[vdW-DF-C09] InFeIr2 in Pm-3m (remark: doubtful: it includes the strain energy of another functional's geometry): energy relative to the Fm-3m ordering = -38.89 meV/atom
[rVV10] C4H12Ge in Pnma, No. 62, at the lattice parameters of C4H12Si: computed VBM–CBM gap = 5.29 eV
[DFT-r2SCAN] Ba3Al2Se6 in I4/mmm, No. 139: volume = 29.2 Å³ per atom
[HISS] CoPd2PtS6 in R-3, No. 148: computed VBM–CBM gap = 0.00 eV